Calculated properties

formula, system, method, remark, exit angle of the scattered H from the surface normal [deg], lab-frame scattering angle of reflected H w.r.t. its incident direction [deg]
clean Ru(0001) surface, "one impact of a neutral 5 eV H atom, normal incidence, impact line 0.77 Å from a top Ru atom and 1.30 Å from another Ru atom 2.0 Å below the top, slab at 0 K", r²SCAN molecular dynamics, "not checked against measurements; one trajectory, not a mean; leaves out the loss to the electrons, which may be larger", 71, 109